According to DFT-r2SCAN, BiMoO4 [P-1] has a bulk elastic modulus of 78 GPa.
At the r²SCAN, from the optical spectrum level, Pd5 Te2 [#12] shows a free-carrier plasma energy of 4.10 eV.
At the DFT-r2SCAN level, a (131)-oriented surface of Ir2 Si1 Zr1 [#63] shows a vacuum work function of 4.36 eV.
According to r²SCAN+rVV10, a (010)-oriented surface of As1 Cs1 Te2 [#14] has a surface energy σ of 0.25 J m-2.
According to DFT-r2SCAN, ordered PbZr$_{0.5}$Ti$_{0.5}$O$_3$ [#99] has a ρ of 7.83 g/cm³, an energy above the convex hull of competing phases of 19 meV atom⁻¹ and a cohesive energy of 5.91 eV/atom.
At the DFT-r2SCAN level, Ca1 Ge1 Te2 [#123] shows a magnetization M of 0.00 μ_B/atom.
According to DFT-r2SCAN, dinitrogen monoxide (N$_2$O) [#62] has an electric field gradient V$_{zz}$ at the N site of -0.60 10²¹ V/m², a N quadrupolar asymmetry parameter η$_Q$ of 0.02 and an upper NQR transition frequency ν_+ of ¹⁴N of 0.245 MHz.
According to HSEsol, Ag2 S3 [#43] has a theoretical E$_g$ of 1.94 eV.